First-principles data

OsBiSe (space group P21/c)
functional: HISS
calculated band gap: 1.70 eV